Computed values

Q: What does optB86b-vdW give for Ga substituting for Si (site 3 of 3) in TaSiC2 [P3m1] (1 in 9) (remark: doubtful: it includes the strain energy of another functional's geometry)?
A: The substitution energy E_sub is 0.92 eV.